Task: estimate the SCAN result for LaAgF$_{4}$ (space group #123).
Answer: calculated smallest direct gap 3.149 eV

Task: estimate the PET-OMat-S (machine-learned potential) result for CaAgBi (space group #186) (remark: without LO-TO splitting).
Answer: maximum zone-center phonon frequency (no LO-TO splitting) 184 1/cm

Q: What does PET-OMat-S (machine-learned potential) give for NbZrCN (space group #25) (remark: without LO-TO splitting)?
A: The maximum zone-center phonon frequency (no LO-TO splitting) is 695 1/cm.

Q: What does optB88-vdW give for W$_{3}$Ir (space group #223)?
A: The V/N is 16 A^3/atom.

Q: What does r²SCAN give for CaMgS2 (space group P4/mmm) (+3.6% biaxial strain in the (001) plane, other dimensions held)?
A: The energy relative to the unstrained structure is 25.07 meV atom⁻¹ and the mean in-plane stress σ$_{∥}$ (positive = tensile) is 4.991 GPa.

Q: What does MS-B86bl give for Y4FeRuNi2 (space group I4/mmm, tetragonal) (biaxial ε∥ = -1.5%, (110) plane)?
A: The average DOS within approximately ±0.2 eV of the Fermi level is 0.394 states/eV per atom.

Task: estimate the AM05 result for MgPtGa$_{3}$ (space group #107).
Answer: average DOS within approximately ±0.2 eV of the Fermi level 0.332 states/eV per atom

Q: What does PET-OMAD-S (machine-learned potential) give for Zn$_{2}$GeSiSb$_{3}$As (space group #1)?
A: The V/N is 26 A^3/atom.